With DFT-HSE06, we obtain for an O vacancy with added S near the interface of amorphous HfO2 on amorphous In2O3 (0.0 Å into the amorphous HfO2 from interface 1) (remark: one site in one model; the glass itself may hold the carrier; the defect moves or rebonds away from this site; includes a wider rearrangement of the stack; an unsure charge correction; its depth differs with its charge; this method missed its lab check) a thermodynamic transition level ε(+6/+4) relative to the valence band maximum of amorphous In2O3 of 1.71 eV and a thermodynamic transition level ε(+4/0) relative to the valence band maximum of amorphous In2O3 of 1.90 eV.